crystal	space group	method	lattice thermal conductivity at 300 K from the Slack model [W/(m·K)]	experimental value
tetragonal O4 Si1 Zr1	I41/amd	Slack's formula on r2SCAN's elastic constants	15.49	thermal conductivity 5.02 W/(m K) (zircon, ceramic, 298 K)
chalcopyrite BeSiAs2	-	Slack's formula on r2SCAN's elastic constants	24.12	-
monoclinic Al2 O7 Si2	P21/c	Slack's formula on r2SCAN's elastic constants	12.8	-
monoclinic Gd3 O3 Sb1	C2/m	Slack's formula on r2SCAN's elastic constants	3.5	-
tetragonal Ca2 N2 Zn1	I4/mmm	Slack's formula on r2SCAN's elastic constants	13.7	-
cubic Ca3 S4 Zn1	P-43m	Slack's formula on r2SCAN's elastic constants	0.4	-
double perovskite Ba2NiMoO6	-	Slack's formula on r2SCAN+U's elastic constants	11.5	-
ScInN2	Pmc21	Slack's formula on r2SCAN's elastic constants	4.4	-
rock-salt CaTe	Fm-3m	Slack's formula on r2SCAN+rVV10's elastic constants	15.7	-
Ta2O5	Pmmn	Slack's formula on r2SCAN's elastic constants	2.8	Ta2O5 (phase not stated): thermal conductivity 0.12 W/(m K) (cross-plane, 0.5-2.0 um sputtered film on silicon)
BeSiBiP	Cc	Slack's formula on r2SCAN's elastic constants	14.8	-
tetragonal Ba1 O5 Pd1 Y2	P4/mbm	Slack's formula on r2SCAN's elastic constants	5.79	-